Task: estimate the PBEsol result for W4BSe (I-4m2).
Answer: DOS near EF (about ±0.2 eV) 0.803 states/eV per atom

Q: What does revPBE give for MoWRu4Co2 (P-6m2) ((0001) in-plane biaxial strain of +1%)?
A: The DOS near EF (about ±0.2 eV) is 1.135 states/eV per atom, the spin polarization around the Fermi energy is -2.08 % and the largest local magnetic moment (spin contribution) is 1.428 μB.

Q: What does LDA give for Cs2PdAuF6 (Fm-3m)?
A: The DOS near EF (about ±0.2 eV) is 0.301 states/eV per atom.

Q: What does AM05 give for Pb2ZrNbO6 (P4/mmm)?
A: The DOS near EF (about ±0.2 eV) is 0.443 states/eV per atom.

Q: What does revPBE give for SnPbGe2 (R3m) (+1% [0001] uniaxial strain)?
A: The DOS near EF (about ±0.2 eV) is 0.116 states/eV per atom.

Q: What does LDA give for HgZnSb (P4/nmm) (remark: doubtful)?
A: The DOS near EF (about ±0.2 eV) is 0.282 states/eV per atom.

Task: estimate the r2SCAN result for platinum silicide (PtSi) (P2_13).
Answer: DOS near EF (about ±0.2 eV) 0.175 states/eV per atom

Task: estimate the rev-vdW-DF2 result for SnWSe4 (P2/m) (under 4 GPa pressure).
Answer: DOS near EF (about ±0.2 eV) 0.406 states/eV per atom

Q: What does PBEsol give for NbZrO4 (P-4m2)?
A: The DOS near EF (about ±0.2 eV) is 0.641 states/eV per atom.

Q: What does PBE give for WMoN2 (P3m1) ((10-10) in-plane biaxial strain of +1.5%) (remark: doubtful: the average over energy may be far from the value at the Fermi level itself, and can even change the other way)?
A: The DOS near EF (about ±0.2 eV) is 0.697 states/eV per atom.

Q: What does r2SCAN give for cobalt monogermanide (CoGe) (Pm-3m) (cell parameters taken from RuGe) (remark: doubtful)?
A: The DOS near EF (about ±0.2 eV) is 0.408 states/eV per atom and the spin polarization around the Fermi energy is 16.16 %.

Q: What does PBE+D3(BJ) give for Cu3Bi (Fm-3m)?
A: The DOS near EF (about ±0.2 eV) is 0.351 states/eV per atom and the mean carrier speed at the Fermi energy is 7.963 10⁵ m/s.